Calculated properties

At the DFT-r2SCAN level, Pd₃NiSr₂As₄ (P4̄m2, #115) shows a computed electronic band gap of 0.00 eV.

According to DFT-HSE06, Zn₂CdCs₂S₄ (C2/m, #12) has a computed electronic band gap of 3.13 eV.